| Formula | Case | Method | Remark | Result |
|---|---|---|---|---|
| InGaZnO4 with an amorphous structure | O atom (bonded to 1 In, 1 Ga and 1 Zn; 3.18 Å from the defect) at an O vacancy (charge 0; the missing O was bonded to 2 Ga and 1 Zn; nearest metals Ga at 1.6 Å, Zn at 1.6 Å, Ga at 1.7 Å, Zn at 3.1 Å and In at 3.3 Å) | r²SCAN | such values missed their lab check; a learned potential made the glass | C_Q (e²qQ/h) of ¹⁷O 5.60 MHz; quadrupole asymmetry parameter η 0.80 |
| amorphous In-Ga mixed oxide with a molar In-to-Ga ratio of 3:1 | O atom (bonded to 3 In and 1 Ga; 2.60 Å from the defect) at interstitial H (charge +1; as a hydroxyl; nearest metals Ga at 2.4 Å, In at 2.5 Å, Ga at 2.5 Å, In at 2.6 Å and In at 3.3 Å) | r²SCAN | such values missed their lab check; a learned potential made the glass | C_Q (e²qQ/h) of ¹⁷O 2.23 MHz; quadrupole asymmetry parameter η 0.13 |
| amorphous In-Ga-Zn oxide (In:Ga:Zn = 1:3:2) | O atom (bonded to 3 Ga and 1 Zn; to 2 Ga and 1 Zn without the defect; 1.85 Å from the defect) at an O vacancy (charge +2; the missing O was bonded to 3 Ga; nearest metals Ga at 1.9 Å, Ga at 1.9 Å, Ga at 2.4 Å, Zn at 2.7 Å and Zn at 3.1 Å) | HSE06 on r2SCAN geometries | such values missed their lab check; a learned potential made the glass | C_Q (e²qQ/h) of ¹⁷O -3.18 MHz |
| amorphous Ga-Zn oxide (Ga:Zn = 2:1) | O atom (bonded to 2 Ga and 2 Zn; 3.98 Å from the defect) at an O vacancy (charge 0; the missing O was bonded to 3 Ga; nearest metals Ga at 1.4 Å, Ga at 1.6 Å, Ga at 2.3 Å, Zn at 3.2 Å and Ga at 3.3 Å) | HSE06 on r2SCAN geometries | such values missed their lab check; a learned potential made the glass | C_Q (e²qQ/h) of ¹⁷O 2.55 MHz |